| formula | system | theory | remark | stable net charge throughout the forbidden gap of the 4H polytype of SiC [e] |
|---|---|---|---|---|
| C dangling bond (backed by three C, a C on a Si site of the top layer) with added CH3 near the interface of SiO2 on the polar faces of 4H-SiC (model 4) | 1.1 Å deep in 4H-SiC, interface 1, Si-face (0001) 4H-SiC/SiO2 | HISS | one site in one model; shallow levels aren't counted; a lower structure may be missing; its depth differs with its charge | 0.00 |